DFT results

At the DFT-PBEsol level, Ti4FeSb2 (I4/mcm) shows a bulk elastic modulus of 98 GPa.
According to DFT-r2SCAN, CuTi2N (Cmcm, orthorhombic) has a bulk elastic modulus of 182 GPa.
According to r2SCAN+rVV10, ZnMg2S3 (Cmc2_1, orthorhombic) has a bulk elastic modulus of 67 GPa.
At the DFT-r2SCAN level, AlAgV (P4/nmm, tetragonal) shows a bulk elastic modulus of 132 GPa.
According to DFT-r2SCAN, Nb4TiC4 (C2/m, monoclinic) has a bulk elastic modulus of 244 GPa.
According to DFT-r2SCAN, Nb2Ta2BaO6 (P4/mmm, tetragonal) has a bulk elastic modulus of 217 GPa.
At the DFT-r2SCAN level, Nb8YGd7O32 (C2, monoclinic) shows a bulk elastic modulus of 144 GPa.
According to DFT-r2SCAN, cuprokalininite (Cr2CuS4) has a bulk elastic modulus of 97 GPa.